Relaxed structures from a DFT study of the reaction Rh(EtCp)(cod)* → Rh(cyclo[CH2CH2CHCHCH2CHCHCH])(EtCp)* + H* on Rh(211) precovered with 7.9 O per nm²

They can include metastable forms and reference structures, such as a clean host or a free molecule. Learned potentials proposed many of the starting structures, and made any amorphous part.

A slab (O14Rh120), relaxed in rev-vdW-DF2 with the first 60 atoms held:
134
Lattice="13.4753 0 0 -2.6951 13.2031 0 0 0 27.5" pbc="T T F"
Rh 6.738 0 6
Rh -0.27 1.32 6
Rh 6.199 2.641 6
Rh -0.808 3.961 6
Rh 5.66 5.281 6
Rh -1.347 6.601 6
Rh 5.121 7.922 6
Rh -1.887 9.242 6
Rh 4.582 10.562 6
Rh -2.426 11.883 6
Rh 2.156 0.44 6.778
Rh 8.624 1.76 6.778
Rh 1.617 3.081 6.778
Rh 8.085 4.401 6.778
Rh 1.078 5.721 6.778
Rh 7.546 7.042 6.778
Rh 0.539 8.362 6.778
Rh 7.007 9.682 6.778
Rh 0 11.002 6.778
Rh 6.468 12.323 6.778
Rh 11.05 0.88 7.556
Rh 4.043 2.2 7.556
Rh 10.511 3.521 7.556
Rh 3.504 4.841 7.556
Rh 9.972 6.161 7.556
Rh 2.965 7.482 7.556
Rh 9.433 8.802 7.556
Rh 2.426 10.122 7.556
Rh 8.894 11.443 7.556
Rh 1.887 12.763 7.556
Rh 0 0 8.334
Rh 6.468 1.32 8.334
Rh -0.539 2.641 8.334
Rh 5.929 3.961 8.334
Rh -1.078 5.281 8.334
Rh 5.39 6.601 8.334
Rh -1.617 7.922 8.334
Rh 4.851 9.242 8.334
Rh -2.156 10.562 8.334
Rh 4.312 11.883 8.334
Rh 8.894 0.44 9.112
Rh 1.887 1.76 9.112
Rh 8.355 3.081 9.112
Rh 1.347 4.401 9.112
Rh 7.816 5.721 9.112
Rh 0.808 7.042 9.112
Rh 7.277 8.362 9.112
Rh 0.27 9.682 9.112
Rh 6.738 11.002 9.112
Rh -0.269 12.323 9.112
Rh 4.312 0.88 9.89
Rh 10.78 2.2 9.89
Rh 3.773 3.521 9.89
Rh 10.241 4.841 9.89
Rh 3.234 6.161 9.89
Rh 9.702 7.482 9.89
Rh 2.695 8.802 9.89
Rh 9.163 10.122 9.89
Rh 2.156 11.443 9.89
Rh 8.624 12.763 9.89
Rh 12.657 3.956 10.646
Rh 5.661 5.277 10.647
Rh 12.124 6.6 10.626
Rh 5.11 7.919 10.62
Rh 11.57 9.241 10.643
Rh 4.571 10.567 10.642
Rh 6.739 0.005 10.659
Rh 13.202 1.32 10.662
Rh 6.201 2.639 10.66
Rh 11.047 11.884 10.661
Rh 2.144 0.443 11.44
Rh 8.62 1.755 11.441
Rh 1.616 3.068 11.425
Rh 8.09 4.397 11.418
Rh 1.064 5.692 11.42
Rh 7.532 7.033 11.444
Rh 0.517 8.366 11.389
Rh 6.981 9.674 11.411
Rh -0.02 11.02 11.405
Rh 6.463 12.341 11.392
Rh 11.045 0.884 12.198
Rh 4.04 2.201 12.188
Rh 10.485 3.518 12.182
Rh 3.501 4.838 12.169
Rh 9.971 6.155 12.163
Rh 2.95 7.47 12.151
Rh 9.429 8.799 12.163
Rh 2.401 10.126 12.163
Rh 8.879 11.439 12.188
Rh 1.879 12.767 12.187
Rh 6.437 1.304 13.031
Rh 12.88 2.671 13.021
Rh 5.867 3.978 13.022
Rh 12.378 5.323 12.999
Rh 5.368 6.627 12.992
Rh 11.826 7.892 12.998
Rh 4.839 9.202 12.988
Rh 11.267 10.51 13.026
Rh 4.276 11.854 13.025
Rh 10.746 13.199 13.011
Rh 0.768 7.063 13.683
Rh 6.693 10.972 13.68
Rh 1.306 4.492 13.843
Rh 7.772 5.765 13.825
Rh 7.201 8.375 13.767
Rh 0.299 9.602 13.759
Rh 8.891 0.353 14.224
Rh 1.831 1.783 14.207
Rh 8.322 3.087 14.159
Rh -0.277 12.259 14.157
Rh 2.672 8.786 14.405
Rh 10.847 2.178 14.539
Rh 3.806 3.542 14.541
Rh 10.37 4.87 14.515
Rh 3.268 6.289 14.451
Rh 9.749 7.54 14.495
Rh 9.115 10.151 14.54
Rh 2.209 11.344 14.487
Rh 4.362 0.891 14.55
Rh 8.693 12.719 14.564
O 0.867 0.152 14.731
O 0.334 2.994 14.708
O 6.814 4.276 14.699
O -1.136 10.532 14.687
O 5.273 11.869 14.731
O 7.342 1.477 14.751
O 9.054 5.998 15.436
O 8.288 8.576 15.418
O 2.561 4.841 15.462
O 3.216 2.044 15.647
O 9.727 3.384 15.604
O 1.134 12.453 15.602
O 10.24 0.688 15.675
O 9.047 11.43 15.919
